Calculated properties

## BaCl2·H2O (Pnma, No. 62), hole-type charge carriers
r²SCAN + SOC results
maximum power factor divided by relaxation time at room temperature: 5.7 ×10¹⁰ W/(m K² s)
maximum power factor divided by relaxation time at 600 K: 11 ×10¹⁰ W/(m K² s)
maximum power factor divided by relaxation time at 900 K: 13 ×10¹⁰ W/(m K² s)

## SrLaCoO4 (I4mm, No. 107), T = 600 K
r²SCAN+U results
κ_ph ∥ a: 3.9 W/(m·K)
LTC along the b-axis: 3.9 W/(m·K)
LTC along the c-axis: 3.3 W/(m·K)

## AgCuAl2O4 (P-6m2, No. 187)
r2SCAN results
average on-site force constant of Ag: 163 N/m
average on-site force constant of Cu: 172 N/m
average on-site force constant of Al: 319 N/m
average on-site force constant of O: 275 N/m

## Zr2S (Pnnm, No. 58)
r2SCAN results
closest Zr–S contact distance: 2.63 Å

## SrAg2GeSeS3 (P1)
r²SCAN + SOC results
remark: The undoped crystal's own electrons and holes change the coefficient by 10 μV/K or more up to 10¹⁸ per cm³ at 900 K, and the second set's often at heavier doping and lower temperature too. Those values hang on the gap, and on giving electrons and holes the same relaxation time. r2SCAN usually makes a gap too narrow. HSE06 gives these bands a gap of 1.25 eV
σ/τ at zero doping and T = 600 K: 0.0026 ×10¹⁸ per Ω m s
σ/τ at zero doping and T = 900 K: 0.050 ×10¹⁸ per Ω m s

## LaIrGe3 (I4mm, No. 107)
r²SCAN + SOC results
remark: The undoped crystal's own electrons and holes change the coefficient by 10 μV/K or more up to 10²¹ per cm³ at 300 K, up to 10²¹ at 600 K and up to 10²¹ at 900 K, and the second set's often at heavier doping and lower temperature too. Those values hang on the overlap, and on giving electrons and holes the same relaxation time. HSE06 gives these bands no gap
n_i(300 K): 3e+21 cm^-3
n_i(600 K): 3.1e+21 cm^-3
n_i(900 K): 3.1e+21 cm^-3

## MgMnN2 (R-3m, No. 166)
r2SCAN results
root-mean-square displacement of Mg along one axis at 0 K: 0.047 Å
root-mean-square displacement of Mn along one axis at 0 K: 0.035 Å
root-mean-square displacement of N along one axis at 0 K: 0.049 Å

## YCd4O(BO3)3 (Cm, No. 8), conduction electrons
r²SCAN + SOC results
Seebeck coefficient α for a doping density of 1e+18/cm³ at room temperature: -376 μV K⁻¹
Seebeck coefficient α for a doping density of 1e+19/cm³ at room temperature: -188 μV K⁻¹
Seebeck coefficient α for a doping density of 1e+20/cm³ at room temperature: -56 μV K⁻¹

## AgS2 (C2/m, No. 12), T = 300 K
r²SCAN+rVV10 results
phonon frequency below which 50% of the heat is carried for a grain size of 100 nm: 50 cm^-1
phonon frequency below which 90% of the heat is carried for a grain size of 100 nm: 88 cm^-1

## LaCrO3 (Pnma), at 600 K
r²SCAN+U results
cubic-to-harmonic force ratio in percent at classical thermal displacements: 19
four-phonon scattering as a percentage of all scattering of heat-carrying phonons: 11
percentage contribution of tunneling to thermal conductivity: 18

## Zr3SnO8 (P-43m, No. 215), T = 600 K
r2SCAN results
phonon thermal conductivity: 2.4 W/(m·K)
phonon thermal conductivity of the isotopically pure crystal: 2.4 W/(m·K)
κ_ph with boundary scattering for 100 nm grains: 2.3 W/(m·K)
lattice contribution to the thermal diffusivity: 0.71 mm²/s
isochoric heat capacity Cv: 3.40 MJ/(m³ K)
mode-heat-capacity-weighted average anharmonic linewidth as a percentage of frequency: 7.7

## GeP2Se6 (R3, No. 146)
r²SCAN+rVV10 and r²SCAN results
C15: 2.1 GPa

## BaErCuSe3 (Cmcm, No. 63), T = 600 K
r²SCAN+rVV10 results
frequency at which the normalised accumulated lattice thermal conductivity reaches 50%: 41 cm^-1
frequency at which the normalised accumulated lattice thermal conductivity reaches 90%: 99 cm^-1

## SrLaVO4 (I4mm, No. 107)
r²SCAN+U and HSE06 results
C11: 296 GPa
C12: 73.1 GPa
C13: 89.8 GPa
C33: 285 GPa
C44: 70.4 GPa
C66: 79.4 GPa

## Ba4SrMn2O9 (P321, No. 150)
r²SCAN+U and HSE06 results
static dielectric constant: 15.9

## CaCu3O4 (Pm-3n), at 600 K
r2SCAN results
median mean free path of heat carriers: 18 nm
median group velocity v_g of the heat carriers: 3.6 km s⁻¹
median heat-carrier lifetime: 5.0 ps

## TlSbF6 (R-3m, No. 166)
r2SCAN results
closest Sb–F contact distance: 1.90 Å
closest Tl–F contact distance: 2.95 Å

## Ag2MgSnSe4 (I-4, No. 82)
r²SCAN+rVV10 results
vibrational Helmholtz energy A_vib at 50 K: 24 meV/atom
vibrational Helmholtz energy A_vib at 100 K: 16 meV/atom
vibrational Helmholtz energy A_vib at 200 K: -11 meV/atom
vibrational Helmholtz energy A_vib at 298 K: -50 meV/atom
vibrational Helmholtz energy A_vib at 600 K: -212 meV/atom
vibrational Helmholtz energy A_vib at 1000 K: -486 meV/atom

## O1-NiO2 (P-3m1), at 600 K
r²SCAN+U+rVV10 results
frequency at which the normalised accumulated lattice thermal conductivity reaches 50%: 184 cm^-1
frequency at which the normalised accumulated lattice thermal conductivity reaches 90%: 345 cm^-1

## AcHICl (R3m, No. 160), T = 600 K
r²SCAN+rVV10 results
κ_ph ∥ a: 2.7 W/(m·K)
LTC along the b-axis: 2.7 W/(m·K)
LTC along the c-axis: 0.45 W/(m·K)

## Bi12NbO20 (I23, No. 197), T = 300 K
r2SCAN results
remark: metallic, and in good metals electrons carry most of the heat; the lattice part leaves out scattering by electrons, so may be too high
phonon thermal conductivity: 1.0 W/(m·K)
phonon thermal conductivity of the isotopically pure crystal: 1.0 W/(m·K)
κ_ph with boundary scattering for 100 nm grains: 0.89 W/(m·K)
lattice contribution to the thermal diffusivity: 0.48 mm²/s
isochoric heat capacity Cv: 2.12 MJ/(m³ K)
mode-heat-capacity-weighted average anharmonic linewidth as a percentage of frequency: 4.9

## VSbO5 (C2/c, No. 15)
r2SCAN results
formation energy from the elements: -1.98 eV/atom

## TlVO2(SO4)·3H2O (P2_1, No. 4)
r2SCAN results
remark: signs depend on the cell's orientation
d14: 1.3 pC/N
d16: -9.8 pC/N
d21: 0.5 pC/N
d22: -4.6 pC/N
d23: -2.2 pC/N
d25: 6.7 pC/N

## NiP (Pbca)
HSE06 + SOC results
thermoelectric power of the undoped crystal at room temperature: -2 μV K⁻¹
thermoelectric power of the undoped crystal at 600 K: -4 μV K⁻¹
thermoelectric power of the undoped crystal at 900 K: -5 μV K⁻¹

## BaS3 (P2_12_12, No. 18)
r2SCAN results
remark: signs depend on the cell's orientation
nonlinear optical coefficient d14: 2.50 pm/V

## LaSF (P4/nmm, No. 129)
r2SCAN results
root-mean-square displacement of La along one axis at 0 K: 0.034 Å
root-mean-square displacement of S along one axis at 0 K: 0.051 Å
root-mean-square displacement of F along one axis at 0 K: 0.062 Å

## MgCdTe2 (Pmc2_1, No. 26)
r²SCAN+rVV10 and r²SCAN results
centre of the most intense infrared absorption band: 245 cm^-1
highest infrared intensity among the vibrational modes: 166 km/mol
total infrared intensity: 759 km/mol
frequency of the highest polar LO mode: 280 cm^-1

## Mg3TeSe2 (Cc), holes
HSE06 + SOC results
Seebeck coefficient α for a doping density of 1e+18/cm³ at 900 K: 731 μV K⁻¹
Seebeck coefficient α for a doping density of 1e+19/cm³ at 900 K: 532 μV K⁻¹
Seebeck coefficient α for a doping density of 1e+20/cm³ at 900 K: 335 μV K⁻¹
Seebeck coefficient α for a doping density of 1e+21/cm³ at 900 K: 144 μV K⁻¹

## ZnGeAsP (Cc, No. 9)
HSE06 + SOC results
intrinsic Seebeck coefficient at 900 K with DOS scattering: -31 μV K⁻¹

## NaZn4As3 (R-3m)
r2SCAN results
mean energy of the longitudinal polar phonons: 18 meV

## NiScF5 (C2/c, No. 15), T = 300 K
r²SCAN+U results
frequency at which the normalised accumulated lattice thermal conductivity reaches 50%: 83 cm^-1
frequency at which the normalised accumulated lattice thermal conductivity reaches 90%: 295 cm^-1

## Y7ScO12 (C2/c, No. 15)
r2SCAN results
dominant Raman mode frequency: 378 cm^-1
percentage of the total Raman spectral area in the strongest line: 19
Raman scattering efficiency S of the strongest mode: 45 ×10⁻⁹ per cm per sr
Raman scattering efficiency integrated over the whole spectrum: 230 ×10⁻⁹ per cm per sr
average ion-clamped dielectric constant: 3.82